SrSc2S4 [Pnma], Cl on S's site, site 4c at 0.38 0.25 0.53, in the growth that favours it most by r2SCAN with HSE06 band edges -> defect formation enthalpy with the Fermi energy at midgap -0.29 eV
Cs2LiScCl6 [R-3m, No. 166], Cs vacancy, 6c site at fractional coordinates (0, 0, 0.29), growth optimized for forming this defect by r2SCAN+rVV10 with HSE06 band edges (remark: further charges may be stable) -> defect formation enthalpy with the Fermi energy at midgap 0.44 eV
BaMg2Sb2 [P-3m1, No. 164], Ni replacing Mg, at the allowed chemical potentials that minimize its formation energy by r2SCAN+rVV10 with HSE06 band edges -> defect formation enthalpy with the Fermi energy at midgap 1.44 eV
TlRe3Se4Cl2 [P-1, No. 2], Re vacancy, 2i site at (0.28, 0.42, 0.02), under the growth conditions most favorable for the defect by r2SCAN+rVV10 with HSE06 band edges -> defect formation enthalpy with the Fermi energy at midgap 2.68 eV